DFT results

Task: estimate the r²SCAN result for the (110) facet of manganese distannide (MnSn2) [I4/mcm].
Answer: energy of hydrogen adsorption with the regularized-restored SCAN (r²SCAN) functional -0.18 eV, energy of chlorine adsorption with the regularized-restored SCAN (r²SCAN) functional -1.23 eV and r²SCAN adsorption energy difference ΔE_H* − ΔE_Cl* 1.05 eV

Q: What does r²SCAN give for Rh6HfSiP3 [P-6]?
A: The computed energy gap is 0.00 eV.

Q: What does r²SCAN give for IrNd3Si2(201) [Pnma]?
A: The surface energy σ is 1.03 J/m^2.

Task: estimate the HSE06 result for LaRbO2 [R-3m].
Answer: strongest IR peak position in HSE06 187 cm⁻¹, band strength A of the most intense infrared absorption with the HSE06 hybrid functional 2149 km/mol per formula unit, summed intensity of all IR-active modes per unit volume with the HSE06 hybrid functional 34.83 km/mol per Å³, fraction of the total IR intensity in the strongest line (HSE06) 78 % and highest Γ-point phonon frequency without LO–TO splitting (HSE06) 423 cm⁻¹

Q: What does r2SCAN+U give for germanium dioxide (GeO2) [C2/m]?
A: The shear modulus is 99 GPa and the modulus of elasticity in tension is 256 GPa.
Experimentally, GeO2 (amorphous) has a Young's modulus of 43.1 GPa. Experimentally, GeO2 (amorphous, vitreous) has a shear modulus of 18.1 GPa (298 K).

Task: estimate the r²SCAN result for Ca2Hf7O16 [R-3].
Answer: crystal density 8.64 g cm⁻³, energy above the convex hull of competing phases 3 meV/atom and cohesive energy Ec 7.51 eV/atom
Measurements on it find a density of 8.346 g/cm³ (powder).

Q: What does G0W0 from r2SCAN, before the exciton give for Lu3AlO6 [R-3]?
A: The computed fundamental gap from G0W0 without electron–hole interaction is 6.74 eV.

Task: estimate the r²SCAN result for Cu3Pt9B5(11-20) [P-62m].
Answer: surface energy σ 1.78 J/m^2

Task: estimate the PBEsol result for Sc2MgN [P63/mmc].
Answer: area-averaged γ of the equilibrium crystal shape (ECS) 1.24 J/m^2, relative area of the most exposed facet family in the Wulff construction 40 %, flatness of the Wulff polyhedron 1.08, degree of elongation of the equilibrium particle shape 1, sphericity of the equilibrium crystal shape 0.93 and energy of formation for a particle 5 nanometres in size -0.872 eV/atom

Task: estimate the r2SCAN+rVV10 result for CaBaI4 [P2/c].
Answer: bulk modulus B 21 GPa

Task: estimate the r²SCAN result for AlYGeO5(201) [Pbam].
Answer: surface energy σ 1.34 J/m^2

Task: estimate the r²SCAN result for the (112) surface of ZrPtGa [Pnma].
Answer: surface energy σ 1.73 J/m^2